DFT results

crystal & space group & system & functional & remark & result \\
\hline
Cr$_4$ZrN$_5$ (chromium zirconium nitride) & R$\bar{3}$m, #166 & H interstitial & r²SCAN & - & binding energy E$_b$ of one inserted H atom -2.16 eV; change in cell volume induced by one extra hydrogen atom 3.4 Å³; ΔM$_{tot}$ of the cell on adding one H atom 0.39 μ_B \\
Ni$_2$ZnGe (nickel zinc germanide) & Fm$\bar{3}$m, #225 & H interstitial & r²SCAN & - & binding energy E$_b$ of one inserted H atom -0.71 eV; change in cell volume induced by one extra hydrogen atom 14.0 Å³; ΔM$_{tot}$ of the cell on adding one H atom 0.00 μ_B \\
HfMoN (hafnium molybdenum nitride) & P4/nmm, #129 & H interstitial & r²SCAN & - & binding energy E$_b$ of one inserted H atom -0.02 eV; change in cell volume induced by one extra hydrogen atom 1.9 Å³; ΔM$_{tot}$ of the cell on adding one H atom 0.00 μ_B \\
La$_4$Ti$_{26}$N$_{39}$ (lanthanum titanium nitride) & C2/m, #12 & H interstitial & r²SCAN & - & binding energy E$_b$ of one inserted H atom 1.94 eV; change in cell volume induced by one extra hydrogen atom -0.6 Å³; ΔM$_{tot}$ of the cell on adding one H atom 0.00 μ_B \\
intermetallic Ni$_{24}$Ru$_3$OsZn$_4$ & Pm$\bar{3}$m, #221 & H interstitial & r²SCAN & - & binding energy E$_b$ of one inserted H atom -0.09 eV; change in cell volume induced by one extra hydrogen atom 0.0 Å³; ΔM$_{tot}$ of the cell on adding one H atom -1.85 μ_B; drop in the cell's total magnetization with one H atom added 1.85 μ_B \\
intermetallic Y$_6$Cu$_{23}$ & Fm$\bar{3}$m, #225 & H interstitial & r²SCAN & - & binding energy E$_b$ of one inserted H atom 0.87 eV; change in cell volume induced by one extra hydrogen atom -2.1 Å³; ΔM$_{tot}$ of the cell on adding one H atom 0.00 μ_B \\
Ta$_3$BeB$_5$ (tantalum beryllium boride) & Amm2, #38 & H interstitial & r²SCAN & - & binding energy E$_b$ of one inserted H atom -1.60 eV; change in cell volume induced by one extra hydrogen atom 2.4 Å³; ΔM$_{tot}$ of the cell on adding one H atom 0.00 μ_B \\
TaW$_8$Re$_4$Si$_{26}$ (tantalum tungsten rhenium silicide) & I4/m, #87 & H interstitial & r²SCAN & - & binding energy E$_b$ of one inserted H atom -1.90 eV; change in cell volume induced by one extra hydrogen atom 3.8 Å³; ΔM$_{tot}$ of the cell on adding one H atom 0.00 μ_B \\
intermetallic Pd$_{12}$Cu$_6$Al & R$\bar{3}$, #148 & H interstitial & r²SCAN & - & binding energy E$_b$ of one inserted H atom 0.06 eV; change in cell volume induced by one extra hydrogen atom 3.0 Å³; ΔM$_{tot}$ of the cell on adding one H atom 0.00 μ_B \\
LaMgB$_5$O$_{10}$ & P2$_1$/c, #14 & H interstitial & r²SCAN & - & binding energy E$_b$ of one inserted H atom -2.68 eV; change in cell volume induced by one extra hydrogen atom 1.3 Å³; ΔM$_{tot}$ of the cell on adding one H atom 1 μ_B \\
Sc8RuPd5Cu2 & P4/nmm & interstitial H & r²SCAN & - & binding energy E$_b$ of one inserted H atom 1.10 eV; change in cell volume induced by one extra hydrogen atom -0.3 Å³; ΔM$_{tot}$ of the cell on adding one H atom 0.95 μ_B \\
MgGa$_3$Te$_4$ (magnesium gallium telluride) & P$\bar{3}$m1, #164 & H interstitial & r²SCAN & - & binding energy E$_b$ of one inserted H atom -1.23 eV; change in cell volume induced by one extra hydrogen atom 17.3 Å³; ΔM$_{tot}$ of the cell on adding one H atom 0.00 μ_B \\
intermetallic Y$_3$Ni$_2$ & C2/m, #12 & H interstitial & r²SCAN & - & binding energy E$_b$ of one inserted H atom 0.97 eV; change in cell volume induced by one extra hydrogen atom 1.6 Å³; ΔM$_{tot}$ of the cell on adding one H atom -1.45 μ_B \\
scheelite-type HfGeO$_4$ & - & H interstitial & r²SCAN & - & binding energy E$_b$ of one inserted H atom -2.82 eV; change in cell volume induced by one extra hydrogen atom 8.0 Å³; ΔM$_{tot}$ of the cell on adding one H atom 1 μ_B \\
SmPtAl & Pnma & interstitial H & r²SCAN & 4f moments left out & binding energy E$_b$ of one inserted H atom 0.16 eV; change in cell volume induced by one extra hydrogen atom 3.2 Å³; ΔM$_{tot}$ of the cell on adding one H atom 0.00 μ_B \\
HfTaB$_4$ (hafnium tantalum boride) & R$\bar{3}$m, #166 & H interstitial & r²SCAN & - & binding energy E$_b$ of one inserted H atom -0.60 eV; change in cell volume induced by one extra hydrogen atom 1.3 Å³; ΔM$_{tot}$ of the cell on adding one H atom 0.00 μ_B \\